First-principles data

| compound | system | method | remark | thermodynamic charge-state transition energy (-1/-2) from the top of the germanium valence band [eV] |
|---|---|---|---|---|
| single Ge vacancy in the near-interface region of GeO2 on (001)-oriented Ge | 3.5 Å into the Ge from interface 1, at a site bonded to 4 Ge | TASK | one site in one model; a nearby site is lower; a lower state of another sort isn't counted; not converged with the cell's size; the same calculation in HSE06 missed its lab check | 0.24 |